Calculated properties

Task: estimate the r2SCAN meta-GGA result for Si3As4O12 [C2].
Answer: change of the mean refractive index with pressure 22.50 10⁻³ per GPa, largest stress-optic coefficient 31.61 per TPa, largest acousto-optic figure of merit for longitudinal sound 38.57 10⁻¹⁵ s³/kg and largest Brillouin figure n⁷p²/ρv 714.1 10⁻⁹ m² s/kg

Task: estimate the r²SCAN+rVV10 result for the (11-20) surface of InTe [R3m].
Answer: surface energy 0.62 J/m2

Q: What does BSE on r²SCAN give for Be2NOF5 [P3]?
A: The linear dichroism of the O K edge is 15.58 Mb and the depth of the O K edge's first peak under the conduction band by the Bethe-Salpeter equation is 7.6 eV.

Q: What does r²SCAN+U give for V6Ni4Bi2Ag3NaO24 [I212121] (remark: the magnetic order is undecided)?
A: The net moment is 0.00 μB/atom.